Calculated properties

At the r2SCAN level, CsK4H5 in C2/m (-1.5% biaxial strain in the (001) plane, other dimensions held) shows a lowest zone-centre optic mode frequency (negative when imaginary) of 46.41 cm⁻¹, a mean electronic dielectric constant ε∞ of 2.694 and a static refractive index n(0) averaged over directions of 1.641.
At the HSE06+D3(BJ) level, HfZrS3Te in Cm shows a lowest zone-centre optic mode frequency (negative when imaginary) of 65.53 cm⁻¹.
At the PBEsol level, Ti4Pt3NiGe4 in R3m shows a lowest zone-centre optic mode frequency (negative when imaginary) of 58.05 cm⁻¹, a lattice thermal conductivity at 300 K, averaged over x, y and z of 15.34 W/m·K, a lattice contribution to the thermal conductivity normal to the c axis at 300 K of 17.56 W/m·K and a mean κ_lat of the monoisotopic crystal at T = 300 K of 15.71 W/m·K.
At the PBEsol level, Li2TlGaTe4 in I-4, #82 (-2% [001] uniaxial strain) shows a lowest zone-centre optic mode frequency (negative when imaginary) of 34.59 cm⁻¹.
According to HISS, Tl2H2I3Br in Fmm2, #42 ((001) biaxial strain, ε = -0.5%) has a lowest zone-centre optic mode frequency (negative when imaginary) of -35.92 cm⁻¹.
At the r2SCAN level, ZrAgGa2 in P4/mmm, #123 ((001) in-plane biaxial strain of +3%, no out-of-plane cell relaxation) shows a lowest zone-centre optic mode frequency (negative when imaginary) of 81.87 cm⁻¹.
At the PBEsol level, chalcopyrite CuAlS2 ((110) biaxial strain, ε = +1.5%) shows a lowest zone-centre optic mode frequency (negative when imaginary) of 81.21 cm⁻¹.
At the HSE06 level, Ag8SF6 in R-3, #148 shows a lowest zone-centre optic mode frequency (negative when imaginary) of 29.33 cm⁻¹.